r2SCAN+rVV10 gives antipolar orthorhombic (Pbca) ZrO2 with La on 12.5% of the cation sites and compensating vacancies on 3.12% of the O sites (clamped to the polar phase's (111) plane at +2% biaxial strain, in its own lowest orientation, one quasi-random Zr28La4O62 cell) an effective coordination number of La of 7.1, an average length of bonds to La of 2.444 angstrom, an effective coordination number of Zr of 6.5, an average length of bonds to Zr of 2.154 angstrom, an effective coordination number of O of 3.3 and an average length of bonds to O of 2.169 angstrom.